PET-OMat-S (machine-learned potential) run on Ba1 In1 Rh1 Sn1 (R3m, no. 160) finished: bulk elastic modulus = 51 GPa
PBEsol run on Au1 Ga1 Li1 Y1 (F4̄3m, no. 216) finished: bulk elastic modulus = 71 GPa
HSE06+D3(BJ) run on In4TeSe2S (Pm) finished: bulk elastic modulus = 31 GPa
PET-MAD-S 1.6 (machine-learned potential) run on Cu2 Ge1 Se2 Te2 Zn1 (Fmm2, no. 42) finished: bulk elastic modulus = 57 GPa